{"formula": "B2 Ga2 In1 Sb5", "sg": "#160", "case": "(11-20) face, 8.2 Å slab", "xc": "HSE06 hybrid DFT", "calculated VBM–CBM gap [eV]": 0.7}